Computed values

triclinic SrCdAs2O7 [P-1]
functional: r²SCAN
elastic stiffness constant C44: 31.0 GPa
elastic stiffness constant C55: 39.5 GPa
elastic stiffness constant C66: 27.3 GPa
elastic stiffness constant C14: -3.2 GPa
elastic stiffness constant C15: -4.1 GPa
elastic stiffness constant C16: -0.2 GPa

hexagonal MnNiGe [P6_3/mmc]
functional: r²SCAN
interband ε_2 at 3 eV: 15
interband ε_2 at 5 eV: 11

monoclinic C6H6LiNO4 [P2_1/c]
functional: r²SCAN+rVV10
elastic stiffness constant C44: 9.9 GPa
elastic stiffness constant C55: 13.7 GPa
elastic stiffness constant C66: 8.3 GPa
elastic stiffness constant C15: 8.0 GPa
elastic stiffness constant C25: 3.7 GPa
elastic stiffness constant C35: 11.2 GPa

tetragonal ScMg2Rh [I4/mmm]
functional: r²SCAN
Fermi-level density of states: 0.37 per eV per atom

tetragonal Fr2V3O8 [P4bm]
functional: r²SCAN+U
density of states effective mass for electrons: 7.1 m_e
conduction-band effective DOS at 300 K: 4.7e+20 per cm³
separation between the lowest conduction band and the next one of the same spin: 0.00 eV
energy distance to the bottom of the conduction band of opposite spin: 0.05 eV
effective mass of holes: 7.7 m_e
density-of-states mass m_d* for holes: 6.3 m_e

CsNaHgSe [P4/nmm]
functional: r²SCAN+rVV10
enthalpy of formation: -0.9 eV/atom

CaSn(SO4)2 [P-3m1]
functional: r²SCAN
electric field gradient V_zz at Ca: -3.58 ×10²¹ V/m²
EFG asymmetry (Ca): 0.00
magnitude of the Ca quadrupole coupling constant: 3.53 MHz
highest Ca NQR frequency: 0.757 MHz
electric field gradient V_zz at Sn: -3.74 ×10²¹ V/m²
EFG asymmetry (Sn): 0.00

rhombohedral NiAuO2 [R-3m]
functional: r²SCAN+U
site-projected magnetic moment of Ni: 1.41 Bohr magnetons
site-projected magnetic moment of Au: -0.13 Bohr magnetons
site-projected magnetic moment of O: -0.06 Bohr magnetons

tetragonal Mg30NiCrO32 [P4/mmm]
functional: r²SCAN+U
J_s: 0.12 T

orthorhombic CePd2Al [Pnma]
functional: r²SCAN
maximum spin moment within an atomic sphere: 0.91 Bohr magnetons
total energy of the lowest non-AM ordering minus that of the lowest AM ordering: -10 meV per magnetic atom

monoclinic MgAgAl3 [P2_1/m]
functional: r²SCAN
V/N: 18 Å³/atom

orthorhombic EuPtIn4 [Cmcm]
functional: r²SCAN
Fermi-level density of states: 0.39 per eV per atom

tetragonal MgRh4Zn8 [I4/mmm]
functional: r²SCAN
interband ε_2 at 0.5 eV: 19
interband ε_2 at 0.75 eV: 17
interband ε_2 at 1 eV: 14
interband ε_2 at 1.25 eV: 11
interband ε_2 at 1.5 eV: 10
interband ε_2 at 2 eV: 8.0

orthorhombic BaIrAl4 [Pmma]
functional: r²SCAN
minimum Ir–Al interatomic distance: 2.37 Å
minimum Ba–Ir interatomic distance: 3.39 Å

Tm6BiO12 [R-3]
functional: r²SCAN
minimum Bi–O interatomic distance: 2.10 Å
minimum Tm–O interatomic distance: 2.18 Å

CrRhSe4 [C2/m]
functional: r²SCAN+rVV10
magnetic moment per atom: 0.0 μ_B/atom

trigonal CaPtF6 [P-31c]
functional: r²SCAN
elastic stiffness constant C11: 30.9 GPa
elastic stiffness constant C12: 12.8 GPa
elastic stiffness constant C13: 21.2 GPa
elastic stiffness constant C33: 55.9 GPa
elastic stiffness constant C44: 26.2 GPa
elastic stiffness constant C15: -8.0 GPa

B2 CoGa
functional: r²SCAN
elastic stiffness constant C11: 267 GPa
elastic stiffness constant C12: 145 GPa
elastic stiffness constant C44: 122 GPa

monoclinic Ca2BiTaO6 [P2_1/m]
functional: r²SCAN
ΔE(VB1–VB2): 0.93 eV

KTl3V2Cl9 [C2/m]
functional: r²SCAN+U+rVV10 shifted to the HSE06 gap
principal refractive index at 589 nm (axis inclined 32° to c): 1.91
refractive index for 589 nm light polarised parallel to the b-axis: 2.05
589 nm refractive index along an indicatrix axis inclined at 31° to a: 2.06

triclinic SrCu(SeO4)2 [P-1]
functional: r²SCAN shifted to the HSE06 gap
n(0): 1.76
ε_inf: 3.11
optical constant n at 589 nm: 1.78
birefringence in the long-wavelength limit: 0.079
optical birefringence at 589 nm: 0.086
reciprocal dispersive power: 53

CuSbTe2 [Pna21]
functional: r²SCAN+rVV10
V/N: 30 Å³/atom

PdTi2S6 [P-1]
functional: r²SCAN+rVV10 shifted to the HSE06 gap
n(0): 3.46
ε_inf: 12.0
optical constant n at 589 nm: 3.34
birefringence in the long-wavelength limit: 0.876
optical birefringence at 589 nm: 1.915
direct-transition absorption onset at α = 1 × 10⁴ cm⁻¹: 1.27 eV

rhombohedral CaPdZnAl [R3m]
functional: r²SCAN
V/N: 21 Å³/atom